hexagonal TaV8Zn3Ga2C4 [P-6m2] was studied in r2SCAN, where its total magnetic moment per atom equals 0.00 μ_B/atom.
Within r2SCAN+rVV10, a film of orthorhombic TiSi(210) on monoclinic HfO2(10-1), fit 2 (remark: this method failed a lab check: work of separation) is found to have an ideal work of separation of 1.24 J/m².
Fm-3m BaTe(100) on R-3m RbTmO2(0001) was studied in r2SCAN+rVV10 with HSE06 band edges (remark: 4f levels left out), where its valence band offset ΔEv (positive if lower in the substrate) equals -1.16 eV and its conduction band offset ΔEc (positive if lower in the substrate) equals -4.24 eV.
Within r2SCAN+rVV10 with HSE06 band edges, a tetragonal ZrO2(001)/orthorhombic TcP3(100) stack is found to have a valence band offset ΔEv (positive if lower in the substrate) of -4.11 eV and a conduction band offset ΔEc (positive if lower in the substrate) of 0.629 eV.
Within r2SCAN+rVV10, a film of TiO2(110) (P4_2/mnm) on cubic GaN(110), fit 2 is found to have an ideal work of separation of 0.482 J/m², a shortest film–substrate distance of 2.08 Å and an interface dipole (ID) of -0.690 eV.
Within r2SCAN with HSE06 band edges, a Na/BAs(110) stack (remark: this method failed a lab check: a barrier's change between two contacts on one III–V crystal; this method failed a lab check: a barrier's change between two nitrides or other such compounds on Si or Ge) is found to have an n-type barrier height of 1.29 eV and a p-type barrier height of 0.475 eV.
Within HSE06, trigonal SrLa5Ga5SiO18 [P3] is found to have a calculated E_gap of 5.34 eV.
Mo(110) on ZrC(001) (rock salt structure) was studied in r2SCAN+rVV10, where its ideal work of separation equals 3.46 J/m², its interfacial work of adhesion (bounded above by 2γ of the metal) equals 3.46 J/m², its wetting angle equals 88.4 ° and its interfacial distance equals 1.69 Å.
Within r2SCAN+rVV10 with HSE06 band edges, a rhombohedral CaCO3(10-14)/rhombohedral Y6WO12(10-11) stack is found to have a valence band offset ΔEv (positive if lower in the substrate) of -0.238 eV and a conduction band offset ΔEc (positive if lower in the substrate) of 2.48 eV.
a film of tetragonal MoO2(100) on hexagonal AlN(11-20) was studied in r2SCAN+rVV10 (remark: this method failed a lab check: work of separation), where its ideal work of separation equals 1.97 J/m².
the Zn0.375Cd0.625Se–MgS heterointerface, pseudomorphic on Zn0.625Cd0.375Se(001) was studied in HSE06+SOC, where its conduction band offset ΔEc (positive if lower in the first layer) equals 1.26 eV, its valence band offset ΔEv (positive if lower in the second layer) equals 1.47 eV, its calculated Eg(first layer) equals 1.60 eV and its calculated Eg(second layer) equals 4.33 eV.
Within r2SCAN+rVV10, a film of orthorhombic GeS(100) on cubic MgS(100) is found to have an ideal work of separation of 0.338 J/m², a shortest film–substrate distance of 3.07 Å and an interface dipole (ID) of 0.258 eV.